Crystal, Space group, Case, Theory, Result
tetragonal TiGeO4, "I-4, #82", on the lattice of SiGeO4, vdW-DF2, "theoretical direct gap Eg,dir 3.838 eV"
orthorhombic intermetallic BaCa2Cd, "Cmcm, #63", -, HSE06, atomic volume 42.6 Å3/atom
tetragonal Zr2WGe2 (zirconium tungsten germanide), "P4/mbm, #127", -, r2SCAN, theoretical bandgap energy 0.00 eV
CuSn2Bi, P21/m, on the lattice of AgSn2Bi, r2SCAN, average DOS within approximately ±0.2 eV of the Fermi level 0.511 states/eV per atom